Task: estimate the harmonic transition-state theory on rev-vdW-DF2 result for the reaction acac* → CH3C(O)CHC(CH2)O* + H* on Sc/Si-terminated ScSi(010) (axes c < a < b) (acac: acetylacetonate) (remark: this method missed its lab check on barriers; the program warned about an electronic state).
Answer: log10 of the forward rate constant in s⁻¹ at 200 °C 7.4, log10 of the forward rate constant in s⁻¹ at 300 °C 8.3, log10 of the forward rate constant in s⁻¹ at 400 °C 9.0 and lg(k_rev/s⁻¹) at 300 °C, site-normalised, unit coverages 3.1

Task: estimate the harmonic transition-state theory on rev-vdW-DF2 result for *BHCl → *BH + *Cl over Ir(111) (remark: this method missed its lab check on barriers).
Answer: log10 of the forward rate constant in s⁻¹ at 200 °C 12.1, log10 of the forward rate constant in s⁻¹ at 300 °C 12.3, log10 of the forward rate constant in s⁻¹ at 400 °C 12.4 and lg(k_rev/s⁻¹) at 300 °C, site-normalised, unit coverages 7.0

Task: estimate the harmonic transition-state theory on RPBE//rev-vdW-DF2 result for dissociation of adsorbed CCCC into 2 adsorbed C2 on the Si-terminated CoSi2(111) surface (remark: the surface itself rearranges).
Answer: log10 of the forward rate constant in s⁻¹ at 200 °C 7.6, log10 of the forward rate constant in s⁻¹ at 300 °C 8.7, log10 of the forward rate constant in s⁻¹ at 400 °C 9.4 and lg(k_rev/s⁻¹) at 300 °C, site-normalised, unit coverages 9.3

Q: What does harmonic transition-state theory on rev-vdW-DF2 give for SiF2I2* -> SiFI2* + F* on IrSi(011) with Si termination, in the b < a < c setting (remark: this method missed its lab check on barriers; only an estimate, as no saddle converged)?
A: The log10 of the forward rate constant in s⁻¹ at 200 °C is 8.7, the log10 of the forward rate constant in s⁻¹ at 300 °C is 9.5, the log10 of the forward rate constant in s⁻¹ at 400 °C is 10.0, the lg(k_rev/s⁻¹) at 300 °C, site-normalised, unit coverages is -5.2 and the base-10 logarithm of the reactive sticking coefficient at 300 °C is -2.4.

Q: What does harmonic transition-state theory on optB88-vdW//rev-vdW-DF2 give for *CH2C(O)CHC(CH)O → *CH2C(O)CHC(C)O + *H over Mo(111) (remark: the same calculation in rev-vdW-DF2 missed its lab check on barriers)?
A: The log10 of the forward rate constant in s⁻¹ at 200 °C is 9.2, the log10 of the forward rate constant in s⁻¹ at 300 °C is 9.9, the log10 of the forward rate constant in s⁻¹ at 400 °C is 10.3 and the lg(k_rev/s⁻¹) at 300 °C, site-normalised, unit coverages is 3.4.

Q: What does harmonic transition-state theory on optB88-vdW//rev-vdW-DF2 give for the elementary step CCHCHCHC(C)CHC* → CCHC(C)CHCHCC* + H* on O-covered Ru(0001) with 3.9 preadsorbed O atoms per nm² (slab cell with a surface area of 1.02 nm²) (remark: the same calculation in rev-vdW-DF2 missed its lab check on clean surfaces' barriers)?
A: The log10 of the forward rate constant in s⁻¹ at 200 °C is -3.5, the log10 of the forward rate constant in s⁻¹ at 300 °C is -0.5 and the log10 of the forward rate constant in s⁻¹ at 400 °C is 1.6.

Task: estimate the harmonic transition-state theory on r2SCAN+rVV10//rev-vdW-DF2 result for the dissociation of MoO(NH2)Cl* into MoOCl* and NH2* on Mo/N-terminated β-Mo2N(001) (remark: the same calculation in rev-vdW-DF2 missed its lab check on barriers).
Answer: log10 of the forward rate constant in s⁻¹ at 200 °C 5.6, log10 of the forward rate constant in s⁻¹ at 300 °C 6.9, log10 of the forward rate constant in s⁻¹ at 400 °C 7.8 and lg(k_rev/s⁻¹) at 300 °C, site-normalised, unit coverages 7.8

Task: estimate the harmonic transition-state theory on r2SCAN+rVV10//rev-vdW-DF2 result for CH3CNCH3* + O* -> CH3NCCH2* + OH* on Cu (111) (remark: the same calculation in rev-vdW-DF2 missed its lab check on barriers).
Answer: log10 of the forward reaction rate per site in s⁻¹ at unit coverages and 200 °C 5.8, log10 of the forward reaction rate per site in s⁻¹ at unit coverages and 300 °C 6.8, log10 of the forward reaction rate per site in s⁻¹ at unit coverages and 400 °C 7.5 and lg(k_rev/s⁻¹) at 300 °C, site-normalised, unit coverages 8.4